* film of YPd3 (100) [Pm-3m] on Ru (10-10) [P63/mmc]: r2SCAN+rVV10 work of separation 3.82 J/m², shortest distance across 2.45 Å, contact potential -0.0363 eV
* GaSb–In0.6875Al0.3125As0.375Sb0.625 heterointerface, (001) orientation, at the in-plane lattice constant of GaSb: HSE06 + SOC electron barrier from the first layer into the second -0.182 eV, hole barrier from the first layer into the second 0.193 eV, calculated first layer's gap 0.589 eV, calculated second layer's gap 0.600 eV
* film of InSb (110) [F-43m] on GeF2 (011) [P212121]: r2SCAN+rVV10 work of separation 0.203 J/m², shortest distance across 2.32 Å, interface dipole -0.0334 eV
* film of GaAs (110) [F-43m] on AlAs (110) [F-43m]: r2SCAN+rVV10 work of separation 1.83 J/m², shortest distance across 2.45 Å, interface dipole 0.0765 eV